Calculated properties

* HfO$_{2}$(-111) (monoclinic, fluorinated surface, 18.3 F/nm²), reaction Hf(CF3COO)2* + F* + CF3COOH(g) → Hf(CF3COO)3* + HF(g) at a top Hf atom (originally bonded to 6 F; already out on the surface, 6.3 Å from its lattice site), 1.31 nm² supercell with the surface rebuilt: ωB97M-V//r2SCAN+rVV10 (remark: not checked against measurements; includes a rearrangement of the surface; the surface has many rebuilt forms, and lower ones may exist; the surface is metastable, as it has a lower form) reaction energy for uptake of the ligand -0.33 eV
* LiF (lithium fluoride) [#225], under uniaxial tension along [111], all other stress components relaxed: r2SCAN (remark: past the first instability in r2SCAN) [1-10] lateral strain at a longitudinal tensile strain of 17.5% -0.8 %, [1-10] lateral strain at a longitudinal tensile strain of 20% -0.6 %, [1-10] lateral strain at a longitudinal tensile strain of 22.5% -0.5 %, [1-10] lateral strain at a longitudinal tensile strain of 25% -0.2 %, [1-10] lateral strain at a longitudinal tensile strain of 27.5% 0.2 %, [1-10] lateral strain at a longitudinal tensile strain of 30% 0.6 %
* Rh$_{2}$Si [#62], Co$_{2}$Si-type, b < a < c, uniaxial tension along [010], all other stress components relaxed: RPBE (remark: not checked against measurements; in r2SCAN an instability sets in before the peak) critical engineering strain ε$_{c}$ at peak tensile stress 17.5 %
* ferroelectric orthorhombic hafnia, Al on the Hf site adjacent to an O-site vacancy, charge state +2, total spin 1/2, O site with CN = 4 (avg. O–Hf 2.18 Å), point group ≈ C1: PBEsol on HSE06 geometries (remark: the electron may be partly the host's own) total net spin on aluminum atoms -0.01 electrons, total net spin on hafnium atoms -0.01 electrons, total net spin on oxygen atoms 1.02 electrons
* bare Mo(110), band of the C-H stretch of CH3 bonded to Mo and Si (the 3rd highest in wavenumber of 3 such; one mode per cell) at the reacting site before the step F* + SiMe3* → SiMe3F (earlier: SiMe3F dissociates at its bond to F), 1.1 nm² cell: rev-vdW-DF2 (remark: not checked against measurements) integrated IR absorption intensity per cell, polarised along the surface normal 0.3 km/mol
* in-plane Rh-vacancy migration at the Σ3(112)[1-10] symmetric tilt GB in RhAl (CsCl type): r2SCAN (remark: not checked against measurements) migration barrier in the easiest direction minus the bulk's, plus the segregation energy -0.74 eV
* threefold-coordinated Ge atom with one dangling bond and three Ge neighbours, near the interface between GeO$_{2}$ and Ge(001), 1.5 Å into the Ge from interface 2, total charge 0, reaction: Ge• + HCl → Ge-Cl + H: r2SCAN (remark: one path at one site in one model; the released atom ends up bonded, not free; an end point may not be fully relaxed; the path dips below its start; the reactants have a lower arrangement; not checked against measurements) reaction energy ΔE$_{r}$ (E$_{FS}$ − E$_{IS}$) 0.01 eV
* α-cristobalite SiO2(101) with 4.9 single silanols per nm², reaction O-SiCl3* + OH → O-SiCl2(OH)* + Cl (ligand's substitution by a radical; following O-H* + SiCl4 → O-SiCl3* + HCl; the grafted Si is bonded to one O of the surface), 1.63 nm² cell: HSE06-D3(BJ)//r2SCAN+rVV10 with a ωB97M-V cluster correction (remark: not checked against measurements; a barrierless path may exist; a lower path may exist) intrinsic activation energy (adsorbed state to transition state) 0.13 eV, E$_{TS}$ relative to the separated reactants 0.05 eV, transition-state energy relative to the adsorbed products 1.29 eV, effective barrier with desorption included (largest climb from any state to a later one along the reaction path) 0.30 eV
* C on N's site near the interface of Si3N4 on the polar faces of GaN, 1.4 Å into the GaN from interface 1, the Ga face, (0001), of GaN against Si3N4: TASK (remark: one site in one model; shallow levels aren't counted) equilibrium charge state with E$_{F}$ = E$_{VBM}$ of GaN 1 e, thermodynamically stable charge state at E$_{F}$ = E$_{CBM}$ in GaN -1 e
* Si$_{3}$Ge:B (P-4m2, [B] = 3.8×10²⁰ cm⁻³, 1.04% of Si sites), ordered alloy, supercell with periodic neutral dopants, site neighbouring 4 Si, lattice constants from r2SCAN for the undoped host, -42m site, no spin-orbit: LAK on r2SCAN geometries (remark: not checked against measurements; another form is close in energy, and other methods may prefer it) rigid-band E$_{V}$ − E$_{F}$ of the undoped host at the same hole density 0.182 eV, density of states at the Fermi energy for a rigid-band model of the pristine host with equal hole density 3.4e+21 per eV per cm³
* hydroxylated cubic bixbyite In$_{2}$O$_{3}$(111) (3.4 bridging OH/nm²), surface In atom (bonded to 5 O, and to O of the adsorbate; 1.3 Å below the adsorbate-free surface's top heavy atom) beside reacted acetylacetone (enol) (split into C5H7O2 (on In) and H (on O)), θ = 0.56 nm⁻²: PBEsol ΔSCF on r2SCAN+rVV10 geometries (remark: other products may be lower) In 3d5/2 chemical shift referenced to the substrate's own In 3d5/2 line 0.46 eV
* interstitial-type O defect near the interface of an orthorhombic Hf$_{0.5}$Zr$_{0.5}$O$_{2}$(100) layer on non-crystalline SiO$_{2}$, 0.8 Å into amorphous SiO$_{2}$ from interface 2, bonded to 1 O + 1 Si at charge +2 and to 1 Hf + 2 Si at charge -2: HSE06 (remark: one site in one model; a metastable level; this method missed its lab check; includes rebonding) vertical trap level above E$_{V}$ of orthorhombic Hf$_{0.5}$Zr$_{0.5}$O$_{2}$ for charge -1 to 0 0.31 eV, reorganization energy in the final charge state, q = -1 → 0 3.05 eV, mass-weighted atomic displacement on charge capture or emission, ΔQ (0/-1) 5.7 amu^½ Å
* reaction Rh(acac)(cod)* → Rh(cod)* + acac* on Rh(211) precovered with 5.6 CH3 per nm², 1.78 nm² cell, acac: acetylacetonate, cod: 1,5-cyclooctadiene: r2SCAN+rVV10//rev-vdW-DF2 (remark: the same calculation in rev-vdW-DF2 missed its lab check on clean surfaces' barriers; the barrier may be too high, as the path starts above the reactants' lowest state; the clean surface was searched harder than the layer; DFT didn't follow the whole path; the slab's lower magnetic state isn't used) transition-state energy relative to that on the clean surface, both referenced to the gas phase 2.81 eV
* bare Al(111), surface Al atom (bonded to 7 Al, and to F of the adsorbate; 0.3 Å above the adsorbate-free surface's top heavy atom) beside reacted SF6 (split into F3S (with no bond to the surface) and 3 × F (on Al)), coverage 0.91 per nm²: r2SCAN ΔSCF on r2SCAN+rVV10 geometries (remark: its lab check passed, but had no case like this; other products may be lower) Al 2p3/2 core-level binding energy relative to E$_{F}$ (calibrated against one experimental peak) 72.93 eV, Al 2p3/2 chemical shift referenced to the substrate's own Al 2p3/2 line 0.28 eV, Al 2p3/2 initial-state shift vs. the substrate line 0.02 eV, final-state component of the Al 2p3/2 CLS (referenced to the substrate line) 0.26 eV
* aqueous HF/H$_{3}$O⁺ cleavage of the Si-H bond in SiF$_{3}$-H, with 3 extra waters treated explicitly, 1 mol L⁻¹ preassembled etchant, via an associative path other than the lowest path identified: PBE0-D3(BJ)/SMD//B3LYP-D4 (remark: this method missed its lab check) overall free-energy barrier ΔG‡ (25 °C, largest climb from the reactants or any earlier minimum) 74.9 kJ mol⁻¹
* amorphous In-Zn oxide (In:Zn = 1:2), In atom (bonded to 6 O; 3.37 Å from the defect) at interstitial H (charge -1; as H on metal; nearest metals Zn at 1.8 Å, In at 2.0 Å, Zn at 2.8 Å, Zn at 3.0 Å and In at 3.0 Å): HSE06 on r2SCAN geometries (remark: such values missed their lab check, which had only other elements; a learned potential made the glass; usually not the lowest form at this charge) nuclear quadrupole interaction constant C_Q(¹¹⁵In) 203 MHz
* reaction Sc(Me-amd)(Cp)* → Sc(Me-amd)* + (Cp)* on Sc/Si-terminated ScSi(010) (axes c < a < b), Me-amd: N,N'-dimethylacetamidinate: optB88-vdW//rev-vdW-DF2 (remark: the same calculation in rev-vdW-DF2 missed its lab check) E$_{a}$ from the adsorbed reactant 1.64 eV
* HfSiO$_{4}$ (hafnium orthosilicate) [#141], P on the Si site adjacent to Y on the Hf site, charge +1, spin 1/2, about Cs symmetry, nucleus: O with 1 Si at 1.63 Å and 2 Hf at 2.13 to 2.26 Å, 2.7 Å from the atom with the most spin, mean of 2 alike: r2SCAN on HSE06 geometries ¹⁷O C$_{Q}$ -2.36 MHz, net spin within the atom's Voronoi cell 0.052 electrons
* CNH(ads) → CN(ads) + H(ads) on NiSi(111) with mixed Ni/Si termination: harmonic transition-state theory on optB88-vdW//rev-vdW-DF2 (remark: the same calculation in rev-vdW-DF2 missed its lab check on barriers) log10 k$_{b}$ (s⁻¹ per site, unit coverages) at 300 °C 1.1
* gaseous GeMe3Cl, name: chlorotrimethylgermane: G0W0@ωB97X-D3(BJ)//ωB97X-D3(BJ) (remark: not checked against measurements) ionisation energy of occupied level 6, counted from the highest, degenerate levels grouped 22.4 eV, ionisation energy of occupied level 7, counted from the highest, degenerate levels grouped 23.1 eV, ionisation energy of occupied level 8, counted from the highest, degenerate levels grouped 24.4 eV
* a-In–Ga–Zn–O with cation ratio In:Ga:Zn = 1:2:1, O atom (bonded to 2 Ga at 1.79 to 1.87 Å), quenched sample no. 5, free of defects: LAK on r2SCAN geometries (remark: such values missed their lab check; a learned potential made the glass) nuclear quadrupole coupling constant C_Q of ¹⁷O -5.02 MHz
* gaseous SiClBr, name: bromochlorosilylene: G0W0@ωB97X-D3(BJ)//ωB97X-D3(BJ) (remark: not checked against measurements) ionisation energy of occupied level 7, counted from the highest, degenerate levels grouped 24.3 eV, ionisation energy of occupied level 8, counted from the highest, degenerate levels grouped 25.8 eV
* Ir(111)-(2×2)-O (fcc hollow, 1/4 ML), band of the symmetric C-H stretch of CH3 bonded to C (one mode per cell) at the reacting site after the step Ru(EtCp)2 → C14H17Ru* + H* (Ru(EtCp)2 dissociates at a C-H bond of an ethyl's CH3), supercell cross-section 1.0 nm²: PBEsol (remark: the product may have lower forms) mean bond length ⟨r⟩ of the stretching bonds 1.104 Å
* MoC (molybdenum monocarbide) [#187], vacancy-mediated Os diffusion, Mo-site substitutional–vacancy pair, vacancy also on the Mo site: r2SCAN Bader charge on Os in the most stable configuration 0.71 e, magnetic moment of Os in the lowest-energy state 0 μB, defect-induced volume change upon relaxation, lowest-energy state -3.8 Å^3, shortest Os-C distance in the lowest-energy state 2.16 Å
* clean Ru(0001) surface, surface Ru atom (bonded to 9 Ru, and to C and Hf of the adsorbate; 0.1 Å above the adsorbate-free surface's top heavy atom; one of 2 alike) beside intact adsorbed Hf(MeCp)2Me(OMe), θ = 0.63 nm⁻²: RPBE ΔSCF on r2SCAN+rVV10 geometries (remark: its lab check passed, but had no case like this; partly dissociated, with a bond stretched by over 18%; at best metastable, as a reacted form is lower) Ru 3d5/2 core-level binding energy relative to E$_{F}$ (calibrated against one experimental peak) 279.76 eV, Ru 3d5/2 chemical shift referenced to the substrate's own Ru 3d5/2 line -0.24 eV
* alpha-Al2O3 [R-3c], Ge on Al's site, net spin 0 μB at charge +1 and 1 μB at charge 0: r2SCAN + one-dimensional multiphonon theory with HSE06 coupling (remark: one charge is never the lowest (negative U); from an extrapolated curve; near or past the s-wave limit, so it only shows fast capture; such values missed their lab check badly, and real capture can be far faster) electron capture cross-section σ$_{n}$ at room temperature via direct multiphonon emission, defect charge q = +1 before capture 1.2e-12 cm²
* a Si vacancy near the interface of SiO2 on relaxed Si0.5Ge0.5(001), 4.9 Å into the Si0.5Ge0.5 from interface 2, at a site bonded to 2 Ge + 2 Si, Fermi level at the VBM of Si0.5Ge0.5, against Si: HISS (remark: one site in one model; not checked against measurements) E^f (q = 0) 3.43 eV
* a-In–Ga–Zn–O with cation ratio In:Ga:Zn = 10:1:1, In atom (bonded to 5 O; 2.46 Å from the defect) at two interstitial H from a split H2 (charge 0; as one H on metal and a hydroxyl; the metals nearest to either H are In at 1.9 Å, In at 2.0 Å, In at 2.5 Å, In at 2.6 Å and In at 2.7 Å): LAK on r2SCAN geometries (remark: such values missed their lab check, which had only other elements; a learned potential made the glass; the sign means little, as η is near 1) nuclear quadrupole interaction constant C_Q(¹¹⁵In) 192 MHz
* TiN(111) capped by a complete NH layer occupying the next N layer's sites, reaction N-H* + ZrCp(NMe2)3 → N-Zr(C5H5)(NMe2)2* + HNMe2 (first ligand exchange), periodic surface cell, 0.93 nm²: rev-vdW-DF2//r2SCAN+rVV10 (remark: not checked against measurements) E$_{ads}$ before reaction (negative = bound) -0.81 eV, E(separated products) − E(separated reactants) -0.36 eV, ΔE$_{rxn}$ from the separated reactants to the adsorbed products, prior to desorption 0.61 eV
* CNH$_{2}$(ads) → NH$_{2}$(ads) + C(ads) on mixed-terminated (Al/Co) CoAl(110): harmonic transition-state theory on r2SCAN+rVV10//rev-vdW-DF2 (remark: the same calculation in rev-vdW-DF2 missed its lab check on barriers; the slab's lower magnetic state isn't used) log10 k$_{b}$ (s⁻¹ per site, unit coverages) at 300 °C -0.1
* a-In–Ga–Zn–O with cation ratio In:Ga:Zn = 1:1:2, Zn atom (bonded to 3 O and 1 H; to 3 O without the defect; 1.78 Å from the defect) at an O vacancy holding one H (charge -1; as H on metal; the missing O was bonded to 2 Ga and 1 Zn; nearest metals Ga at 1.5 Å, Ga at 1.7 Å, Zn at 2.1 Å, Zn at 3.2 Å and Zn at 3.4 Å): r2SCAN (remark: not checked against measurements; a learned potential made the glass; metals trap two of the electrons, and in HSE06 such forms are almost never as stable as charge +1; without the cell's charged background, about 0.2 eV higher per unit of positive charge; with the core hole its sign may differ) Zn 1s binding energy shift without final-state effects, relative to the Zn average in the defect-free film 0.25 eV, initial-state ΔBE(Zn 1s) vs. the same atom without the defect -0.31 eV
* (Si, Ti) co-doped monoclinic HfO$_{2}$ (P21/c) with 6.25% Si and 6.25% Ti on the cation sites, stress-free, Hf$_{28}$Si$_{2}$Ti$_{2}$O$_{64}$ SQS supercell, one configuration: LDA (remark: a more distorted form of the stress-free monoclinic phase is lower) mean static dielectric constant at fixed strain 18.9, lowest principal clamped static permittivity ε^S 15.6, middle principal static relative permittivity at fixed strain 19.2, largest principal static relative permittivity ε^S 21.9